DD-RSH-CAM predicts that cobalt replacing beryllium (Co(Be)) in wurtzite beryllium monoxide (remark: this method missed its lab check on levels) has a zero phonon line (electron capture at charge +1) of 8.42 eV, a relaxation energy (electron capture at charge +1) of 1.21 eV, a mean phonon energy (electron capture at charge +1) of 113 meV, a lower bound on the Huang Rhys factor (electron capture at charge +1) of 10.7, a classical barrier to nonradiative capture (electron capture at charge +1) of 10.76 eV and an emission peak if radiative (electron capture at charge +1) of 7.21 eV.
HSE06 gives chlorine replacing oxygen (Cl(O)) in LiNbO3-type lithium metatantalate (remark: this method missed its lab check on levels) a zero phonon line (hole capture at charge 0) of 5.15 eV, a relaxation energy (hole capture at charge 0) of 0.90 eV, a mean phonon energy (hole capture at charge 0) of 87 meV, a lower bound on the Huang Rhys factor (hole capture at charge 0) of 10.4, a classical barrier to nonradiative capture (hole capture at charge 0) of 5.02 eV and an emission peak if radiative (hole capture at charge 0) of 4.25 eV.